At the r²SCAN level, a (110)-oriented AlZnAu surface (space group F-43m) shows an E_surf of 1.11 J/m^2.
According to r²SCAN, a (20-1)-oriented Zn31MgO16Se16 surface (space group C2) has an E_surf of 0.66 J/m^2.
At the r²SCAN level, the (11-1) surface of Pt3Si (space group C2/m) shows an E_surf of 1.59 J/m^2.
At the r²SCAN level, a (100)-oriented SnGaBa2N surface (space group P2_1/m) shows an E_surf of 0.42 J/m^2.